Computed values

| formula | method | shear modulus (Hill average) [GPa] | Young's modulus (Hill average) [GPa] | elastic constant C11 [GPa] | elastic constant C12 [GPa] | elastic constant C44 [GPa] |
|---|---|---|---|---|---|---|
| cubic SrSnO₃ | DFT-PBE | 87.69 | 218.1 | 275.1 | 75.06 | 80.31 |